When CoN (cobalt mononitride) [P6_3mc] is calculated with rSCAN (remark: doubtful: it includes the strain energy of another functional's geometry), the energy relative to zinc blende is 55.62 meV atom⁻¹.